DFT results

We ran r2SCAN+U on Mg31NiO32 (Pm-3m) and found that its Mg root mean square displacement (1D RMSD) at 0 K is 0.047 Å, its Ni root mean square displacement (1D RMSD) at 0 K is 0.037 Å and its O root mean square displacement (1D RMSD) at 0 K is 0.050 Å.

As measured, Ag3Sb (phase not stated) has a resistivity of 108 μΩ cm. We ran PBEsol with spin–orbit coupling on Ag3Sb (Pmm2) and found that its resistivity ρa at T = 300 K is 18 micro-ohm cm, its resistivity ρb at T = 300 K is 15 micro-ohm cm and its c-axis resistivity at 300 K is 25 micro-ohm cm.